Ca8ZnCd3Si4 (Pm-3m, cubic); r²SCAN; theoretical density 3.523 g/cm³; mean nearest-neighbour distance 3.155 angstrom; lattice parameter along the a axis 7.330 angstrom; mean separation ⟨d⟩ between zinc and its 8 closest neighbors 3.136 angstrom; mean separation ⟨d⟩ between cadmium and its 8 closest neighbors 3.187 angstrom
Zr4O4TeS3 (I4mm, tetragonal); HSE06+D3; theoretical density 5.342 g/cm³; mean nearest-neighbour distance 2.367 angstrom; lattice parameter along the a axis 4.918 angstrom; unit-cell parameter c 16.78 angstrom; mean separation ⟨d⟩ between tellurium and its 12 closest neighbors 3.322 angstrom; mean separation ⟨d⟩ between sulfur and its 12 closest neighbors 3.096 angstrom
PbSn3SeS3 (Cm); r2SCAN+rVV10; theoretical density 6.059 g/cm³; mean nearest-neighbour distance 2.646 angstrom; lattice parameter along the a axis 12.48 angstrom; length of lattice vector b 8.270 angstrom; unit-cell parameter c 8.433 angstrom; angle between the a and c axes of the conventional cell 111.6 °
LaY3HfZr3O14 (R-3m, rhombohedral); r²SCAN; theoretical density 6.094 g/cm³; mean nearest-neighbour distance 2.132 angstrom; lattice parameter along the a axis 7.472 angstrom; unit-cell parameter c 18.29 angstrom; mean separation ⟨d⟩ between hafnium and its 6 closest neighbors 2.063 angstrom; mean separation ⟨d⟩ between zirconium and its 6 closest neighbors 2.089 angstrom